Simulation summary

gallium zinc oxide (amorphous, 2 Ga per 1 Zn), Ga atom (bonded to 4 O; 3.41 Å from the defect) at an O vacancy holding one H (charge +1; as H on metal; the missing O was bonded to 2 Ga and 1 Zn; nearest metals Ga at 1.8 Å, Zn at 2.0 Å, Ga at 2.5 Å, Zn at 3.1 Å and Ga at 3.3 Å) by HSE06 on r2SCAN geometries (remark: such values missed their lab check; a learned potential made the glass) -> quadrupole coupling C_Q of ⁷¹Ga 22.9 MHz
amorphous In-Ga-Zn oxide (In:Ga:Zn = 3:1:1), Ga atom (with a share of the trapped electrons; neighbours O at 1.87, 1.91 and 1.92 Å; nearest metal In at 2.66 Å; 1.61 Å from the defect) at an O vacancy (charge 0; the missing O was bonded to 3 In and 1 Ga; nearest metals Ga at 1.6 Å, In at 1.8 Å, In at 2.4 Å, In at 2.7 Å and In at 3.4 Å) by HSE06 on r2SCAN geometries (remark: such values missed their lab check; a learned potential made the glass) -> quadrupole coupling C_Q of ⁷¹Ga -17.4 MHz, field-gradient asymmetry η 0.74
amorphous Ga2O3, Ga atom (bonded to 4 O at 1.84 to 1.90 Å), defect-free, quenched sample 1 by LAK on r2SCAN geometries (remark: such values missed their lab check; a learned potential made the glass) -> quadrupole coupling C_Q of ⁷¹Ga 15.7 MHz
amorphous InGaZnO4, Ga atom (bonded to 4 O; 3.80 Å from the defect) at an O vacancy (charge 0; the missing O was bonded to 3 In and 1 Ga; nearest metals In at 1.5 Å, In at 2.1 Å, Ga at 2.5 Å, In at 2.8 Å and Ga at 3.5 Å) by DFT (r2SCAN) (remark: such values missed their lab check; a learned potential made the glass) -> quadrupole coupling C_Q of ⁷¹Ga 10.3 MHz, field-gradient asymmetry η 0.53
amorphous oxide with a metal composition of In:Ga:Zn = 1:3:6, Ga atom (bonded to 4 O; 3.54 Å from the defect) at an O vacancy holding one H (charge +1; as H on metal; the missing O was bonded to 2 Ga and 1 Zn; nearest metals Ga at 1.8 Å, Zn at 2.3 Å, Ga at 2.3 Å, Zn at 3.1 Å and Ga at 3.1 Å) by DFT (r2SCAN) (remark: such values missed their lab check; a learned potential made the glass) -> quadrupole coupling C_Q of ⁷¹Ga 13.6 MHz, field-gradient asymmetry η 0.50
amorphous oxide with a metal composition of In:Ga:Zn = 3:2:1, Ga atom (bonded to 4 O; 3.08 Å from the defect) at interstitial H (charge +1; as a hydroxyl; nearest metals Ga at 2.4 Å, Zn at 2.5 Å, Ga at 3.1 Å, In at 3.2 Å and Zn at 3.7 Å) by DFT (r2SCAN) (remark: such values missed their lab check; a learned potential made the glass) -> quadrupole coupling C_Q of ⁷¹Ga 9.6 MHz, field-gradient asymmetry η 0.69
amorphous In-Ga-Zn oxide (In:Ga:Zn = 2:1:1), Ga atom (bonded to 5 O; 3.90 Å from the defect) at an O vacancy (charge 0; the missing O was bonded to 4 In; nearest metals In at 1.7 Å, In at 1.9 Å, In at 2.4 Å, In at 2.7 Å and In at 3.6 Å) by HSE06 on r2SCAN geometries (remark: such values missed their lab check; a learned potential made the glass) -> quadrupole coupling C_Q of ⁷¹Ga 9.6 MHz
indium gallium oxide (amorphous, 3 In per 1 Ga), Ga atom (bonded to 4 O; 3.98 Å from the defect) at interstitial H (charge -1; as a hydroxyl; nearest metals In at 2.5 Å, In at 2.7 Å, In at 2.7 Å, In at 2.7 Å and In at 2.8 Å) by HSE06 on r2SCAN geometries (remark: such values missed their lab check; a learned potential made the glass; it may ionize in a larger cell; metals trap two of the electrons, and in HSE06 such forms are almost never as stable as charge +1) -> quadrupole coupling C_Q of ⁷¹Ga -18.7 MHz
indium gallium oxide (amorphous, 1 In per 2 Ga), Ga atom (bonded to 5 O; 3.80 Å from the defect) at an O vacancy holding one H (charge -1; as H on metal; the missing O was bonded to 4 Ga; nearest metals Ga at 1.7 Å, Ga at 2.0 Å, Ga at 2.2 Å, Ga at 2.2 Å and Ga at 3.3 Å) by HSE06 on r2SCAN geometries (remark: such values missed their lab check; a learned potential made the glass; it may ionize in a larger cell; metals trap two of the electrons, and in HSE06 such forms are almost never as stable as charge +1) -> quadrupole coupling C_Q of ⁷¹Ga -12.5 MHz
gallium zinc oxide (amorphous, 1 Ga per 2 Zn), Ga atom (neighbours O at 1.81, 1.84, 1.86 and 1.88 Å; nearest metal Zn at 2.79 Å; 2.88 Å from the defect) at an O vacancy (charge +2; the missing O was bonded to 2 Ga and 2 Zn; nearest metals Zn at 1.6 Å, Zn at 2.1 Å, Ga at 2.4 Å, Ga at 2.9 Å and Zn at 3.1 Å) by DFT (r2SCAN) (remark: such values missed their lab check; a learned potential made the glass; includes a lasting rearrangement of the glass) -> quadrupole coupling C_Q of ⁷¹Ga 14.8 MHz, field-gradient asymmetry η 0.68
amorphous oxide with a metal composition of In:Ga:Zn = 2:2:1, Ga atom (bonded to 4 O at 1.81 to 1.95 Å), non-defective cell, melt-quench realization 3 by r2SCAN with semicore states (remark: such values missed their lab check; a learned potential made the glass) -> quadrupole coupling C_Q of ⁷¹Ga 19.8 MHz
amorphous In-Ga-Zn oxide (In:Ga:Zn = 4:1:1), Ga atom (bonded to 6 O at 1.91 to 2.13 Å), defect-free, quenched sample 4 by HSE06 on r2SCAN geometries (remark: such values missed their lab check; a learned potential made the glass) -> quadrupole coupling C_Q of ⁷¹Ga 11.5 MHz
amorphous oxide with a metal composition of In:Ga:Zn = 1:2:1, Ga atom (bonded to 4 O; to 5 O without the defect; 2.76 Å from the defect) at interstitial H (charge +1; as a hydroxyl; nearest metals Ga at 2.4 Å, Ga at 2.4 Å, Ga at 2.7 Å, Ga at 2.8 Å and Ga at 3.2 Å) by DFT (r2SCAN) (remark: such values missed their lab check; a learned potential made the glass; includes a lasting rearrangement of the glass; the sign means little, as η is near 1) -> quadrupole coupling C_Q of ⁷¹Ga -16.0 MHz, field-gradient asymmetry η 0.99
amorphous oxide with a metal composition of In:Ga:Zn = 1:4:1, Ga atom (bonded to 4 O; to 5 O without the defect; 2.73 Å from the defect) at interstitial H (charge +1; as a hydroxyl; nearest metals Ga at 2.5 Å, Ga at 2.5 Å, Ga at 2.7 Å, Ga at 2.7 Å and Ga at 2.8 Å) by HSE06 on r2SCAN geometries (remark: such values missed their lab check; a learned potential made the glass) -> quadrupole coupling C_Q of ⁷¹Ga 21.8 MHz
amorphous In-Ga-Zn oxide (In:Ga:Zn = 1:1:2), Ga atom (bonded to 5 O; to 4 O without the defect; 3.75 Å from the defect) at an O vacancy (charge +2; the missing O was bonded to 2 Ga and 1 Zn; nearest metals Zn at 1.9 Å, Ga at 2.2 Å, Zn at 2.5 Å, Zn at 2.6 Å and Ga at 2.9 Å) by DFT (r2SCAN) (remark: such values missed their lab check; a learned potential made the glass; includes a lasting rearrangement of the glass) -> quadrupole coupling C_Q of ⁷¹Ga 17.4 MHz, field-gradient asymmetry η 0.59
gallium zinc oxide (amorphous, 5 Ga per 1 Zn), Ga atom (bonded to 4 O; 3.49 Å from the defect) at an O vacancy holding one H (charge +1; as H on metal; the missing O was bonded to 3 Ga; nearest metals Ga at 1.7 Å, Ga at 1.8 Å, Ga at 2.2 Å, Ga at 3.5 Å and Ga at 3.5 Å) by LAK on r2SCAN geometries (remark: such values missed their lab check; a learned potential made the glass) -> quadrupole coupling C_Q of ⁷¹Ga -15.3 MHz
amorphous In-Ga-Zn oxide (In:Ga:Zn = 1:3:2), Ga atom (with a share of the trapped electrons; neighbours O at 1.87, 1.90 and 1.91 Å; nearest metal Ga at 2.49 Å; 4.19 Å from the defect) at interstitial H (charge -1; as a hydroxyl; nearest metals Zn at 2.3 Å, Ga at 2.4 Å, Ga at 2.4 Å, In at 2.8 Å and In at 3.2 Å) by HSE06 on r2SCAN geometries (remark: such values missed their lab check; a learned potential made the glass; metals trap two of the electrons, and in HSE06 such forms are almost never as stable as charge +1; includes a lasting rearrangement of the glass) -> quadrupole coupling C_Q of ⁷¹Ga -21.5 MHz, field-gradient asymmetry η 0.50
gallium zinc oxide (amorphous, 1 Ga per 5 Zn), Ga atom (bonded to 4 O; 2.73 Å from the defect) at interstitial H (charge +1; as a hydroxyl; nearest metals Ga at 2.3 Å, Zn at 2.6 Å, Ga at 2.7 Å, Zn at 2.9 Å and Zn at 3.1 Å) by HSE06 on r2SCAN geometries (remark: such values missed their lab check; a learned potential made the glass) -> quadrupole coupling C_Q of ⁷¹Ga 13.5 MHz
amorphous Ga-Zn oxide (Ga:Zn = 1:1), Ga atom (with a share of the trapped electrons; neighbours O at 1.82, 1.90 and 1.90 Å; nearest metal Ga at 2.36 Å; 1.72 Å from the defect) at an O vacancy (charge 0; the missing O was bonded to 3 Ga; nearest metals Ga at 1.5 Å, Ga at 1.7 Å, Ga at 2.7 Å, Zn at 3.1 Å and Zn at 3.2 Å) by LAK on r2SCAN geometries (remark: such values missed their lab check; a learned potential made the glass) -> quadrupole coupling C_Q of ⁷¹Ga -19.6 MHz, field-gradient asymmetry η 0.03
amorphous In-Ga-Zn oxide (In:Ga:Zn = 3:1:2), Ga atom (bonded to 4 O; 3.75 Å from the defect) at interstitial H (charge -1; as a hydroxyl; nearest metals In at 2.7 Å, In at 2.8 Å, In at 2.8 Å, Ga at 2.9 Å and Zn at 3.3 Å) by DFT (r2SCAN) (remark: such values missed their lab check; a learned potential made the glass; it may ionize in a larger cell; metals trap two of the electrons, and in HSE06 such forms are almost never as stable as charge +1) -> quadrupole coupling C_Q of ⁷¹Ga 12.4 MHz, field-gradient asymmetry η 0.71
amorphous oxide with a metal composition of In:Ga:Zn = 5:1:3, Ga atom (bonded to 4 O; 3.77 Å from the defect) at interstitial H (charge -1; as a hydroxyl; nearest metals Zn at 2.5 Å, Zn at 2.6 Å, Zn at 2.6 Å, In at 2.9 Å and In at 2.9 Å) by LAK on r2SCAN geometries (remark: such values missed their lab check; a learned potential made the glass; metals trap two of the electrons, and in HSE06 such forms are almost never as stable as charge +1; includes a lasting rearrangement of the glass) -> quadrupole coupling C_Q of ⁷¹Ga -3.7 MHz
amorphous In-Ga-Zn oxide (In:Ga:Zn = 10:1:1), Ga atom (bonded to 5 O at 1.89 to 2.15 Å), defect-free, quenched sample 2 by HSE06 on r2SCAN geometries (remark: such values missed their lab check; a learned potential made the glass) -> quadrupole coupling C_Q of ⁷¹Ga 15.6 MHz
amorphous oxide with a metal composition of In:Ga:Zn = 4:2:3, Ga atom (with a share of the trapped electrons; neighbours O at 1.85, 1.85 and 1.87 Å; nearest metal In at 2.57 Å; 2.69 Å from the defect) at interstitial H (charge -1; as a hydroxyl; nearest metals Zn at 2.4 Å, Zn at 2.6 Å, Ga at 2.7 Å, In at 2.8 Å and In at 2.8 Å) by HSE06 on r2SCAN geometries (remark: such values missed their lab check; a learned potential made the glass; metals trap two of the electrons, and in HSE06 such forms are almost never as stable as charge +1; the sign means little, as η is near 1) -> quadrupole coupling C_Q of ⁷¹Ga 7.6 MHz, field-gradient asymmetry η 0.72